DFT results

When Co1 F6 Ge1 (space group R-3) is calculated with r²SCAN+U, the convex hull distance ΔE_hull is 0.0 meV/atom and the density is 4.29 g/cm³. We ran r²SCAN+rVV10 on Ag1 Cu1 Ga2 Se2 Te2 (space group C2) and found that its convex hull distance ΔE_hull is 34 meV/atom, its cohesion energy is 3.37 eV atom⁻¹, its density is 5.86 g/cm³ and its spin-orbit-corrected formation energy per atom is -0.392 eV atom⁻¹. When Mg(HSeO3)2 (space group P21/c) is calculated with DFT-r2SCAN, the convex hull distance ΔE_hull is 0.0 meV/atom, the cohesion energy is 3.91 eV atom⁻¹ and the density is 3.51 g/cm³. When hexagonal indium manganite (space group P63cm) is calculated with r²SCAN+U, the convex hull distance ΔE_hull is 0.0 meV/atom and the density is 6.24 g/cm³.